DFT results

[PBEsol on HSE06 geometries] MgO (Fm-3m), F on O's site next to Sc on Mg's site, charge 0, spin 1, about Cs symmetry, nucleus: Mg with 5 O at 2.03 to 2.14 Å, 2.93 Å from the atom with the most spin, mean of 2 alike (remark: the ground state is unsure; not a gapped ground state in this method; the isotropic part lacks core polarization): isotropic ²⁵Mg hyperfine coupling a = -28.0 MHz, axial ²⁵Mg hyperfine coupling b (A∥ = a + 2b) = -1.16 MHz
[RPBE//rev-vdW-DF2] SiH4* + F* → SiH3* + HF* step on Si-terminated TiSi2(111) in the C54 structure at 15.4 nm⁻² F precoverage, 1.36 nm² surface supercell (remark: the surface itself rearranges; the layer rearranges into a lower form than its reference; the layer has a lower arrangement that the search missed; may include a further rebuilding of the surface; the products may have a lower form, or attract; a lower path may have been missed): reverse activation barrier from the separately adsorbed products = 0.02 eV